Computed values

[r2SCAN meta-GGA] cubic AgCr4AlS8 (F-43m, #216), neutral Al-on-Cr antisite defect (Al_Cr), supercell size: 28 atoms (remark: not the ground state): mean outward shift of the defect site's first shell of neighbours = -0.001 Å, largest shift of a host atom = 0.024 Å